Computed values

BaY2Se3 (P-3m1) (on the lattice of BaLa2Se3) was studied in PBEsol, where its density of electronic states g(E) within roughly 0.2 eV on either side of the Fermi level equals 0.483 states/eV per atom.
Within HSE06, Ru2Co (P-62m) (remark: doubtful: it includes the strain energy of another functional's geometry) is found to have a formation energy per atom of 0.46 eV/atom.
Within rVV10, monoclinic ordered CaI0.5Cl1.5 (Cm) is found to have a K_0 of 17 GPa.
rhombohedral VSn intermetallic (R-3m) was studied in PBEsol, where its in-plane ρλ product equals 10.84 10⁻¹⁶ Ω m², its ρλ along the c-axis equals 7.023 10⁻¹⁶ Ω m² and its ΔE relative to P6/mmm equals 358.8 meV/atom.
cubic TaNiGa intermetallic (F-43m) (biaxial ε_∥ = -1%, (001) plane) was studied in HSE06, where its atomic volume equals 15.2 Å³/atom.
rhombohedral K2TlAsCl6 (R3) (biaxial ε_∥ = +1.6%, (11-20) plane) was studied in PBEsol, where its E(ε) − E(0) equals 1.000 meV/atom and its mean biaxial stress (tension positive) equals 0.322 GPa.
trigonal tungsten titanium molybdenum telluride (W2TiMoTe8) (P3m1) was studied in rVV10, where its formation energy per atom equals -0.16 eV/atom.
tetragonal MnCrAl intermetallic (P4/nmm) was studied in PET-OMat-S (machine-learned potential), where its formation energy per atom equals -0.20 eV/atom.
Within TPSS, orthorhombic titanium molybdenum ruthenium nitride (Ti2MoRuN2) (Imm2) is found to have a density of electronic states g(E) within roughly 0.4 eV on either side of the Fermi level of 0.615 states/eV per atom.
D022 VNi3 (I4/mmm) (biaxial ε_∥ = -0.75%, (001) plane) was studied in PET-OMAD-S (machine-learned potential), where its E(ε) − E(0) equals 1.256 meV/atom and its mean biaxial stress (tension positive) equals -2.507 GPa.
rhombohedral ordered ZnSe0.4Te0.6 (R3m) was studied in Stillinger-Weber (force field), where its softest optical mode frequency at q = 0 (negative if unstable) equals 35.52 cm⁻¹.
Within PBEsol, tetragonal chromium sulfide (Cr5S4) (I4/m) (remark: not the ground state) is found to have a K_0 of 133 GPa.